Simulation summary

Q: What does r2SCAN give for GaAlBN3 in R3m?
A: The density is 4.46 g/cm³, the energy above competing phases is 349 meV/atom and the cohesive energy is 5.37 eV/atom.

Task: estimate the r2SCAN result for V5Fe10Ga4Ge in I4/m.
Answer: energy of formation -0.16 eV per atom

Q: What does r2SCAN+rVV10 give for Ga2GeSb in P3m1?
A: The energy of formation is -0.04 eV per atom.

Q: What does r2SCAN+rVV10 give for LaVP2 in Cmm2?
A: The net moment is 0.00 μB per atom.

Q: What does r2SCAN+rVV10 give for orthorhombic Ba2OSe in No. 59?
A: The volume is 29.2 Å³ per atom.

Q: What does r2SCAN give for Ga2ZrO3 in P-3?
A: The energy of formation is -2.07 eV per atom.

As measured, BeCl2 (phase not stated) has a cohesive energy of 1058.1 kJ/mol (298 K, standard enthalpy of atomisation).
Task: estimate the diffusion Monte Carlo on cohesion (with LDA's fixed nodes) result for α-BeCl2.
Answer: cohesive energy by diffusion Monte Carlo 3.71 eV per atom

Task: estimate the r2SCAN+U result for TiVO3 in R-3.
Answer: density 4.65 g/cm³

Q: What does HSE06 give for NiCoMnO5(OH) in Pmn21?
A: The calculated band gap is 1.74 eV.

Q: What does rev-vdW-DF2 give for La3CuSiS7 in P63?
A: The density is 4.57 g/cm³.

Q: What does PBEsol give for cubic AlCuCrTi in No. 216?
A: The calculated band gap is 0.00 eV.

Task: estimate the HSE06 result for Ag2MgSiTe4 in I-4.
Answer: calculated band gap 1.78 eV

Task: estimate the r2SCAN result for the (11-22) surface of Hf3TaFe8 in P3m1.
Answer: surface energy 2.63 J/m²

Task: estimate the r2SCAN result for BaHfTe2 in Cmcm.
Answer: density 6.60 g/cm³, energy above competing phases 39 meV/atom, cohesive energy 4.66 eV/atom and states at Fermi level 0.31 per eV per atom

Task: estimate the r2SCAN result for monoclinic HfMnBi2S6 in No. 12.
Answer: volume 22.3 Å³ per atom

Task: estimate the r2SCAN+rVV10 result for tetragonal NbRuO5 in No. 129 (remark: the magnetic order is undecided).
Answer: largest atomic moment 0.35 μB, magnetisation 0.11 T, size of the spin polarisation at Fermi level 73 % and lead of parallel spins over the best other order 1 meV per magnetic atom